Simulation summary

r2SCAN+D3(BJ) run on ordered Hf0.5Zr0.5Cl2Br2 (P2) (remark: doubtful) finished: direction-averaged hole mass m_h (harmonic mean) = 2.628 m₀
SevenNet-l3i5 (machine-learned potential) run on Y8CSe3S4 (R-3m), Lu substituting for Y (next to 3 S and 3 Se), 1 in 16 finished: energy of substitution = 0.23 eV
MEAM (force field) run on Fe3Co2Ni(110) surface (P4mm), slab thickness = 6.9 Å finished: surface energy γ = 2.18 J/m²
PBEsol run on TiRhCu (I4mm), neutral Ti vacancy, 27-atom cell, from the pure elements finished: formation enthalpy = 3.60 eV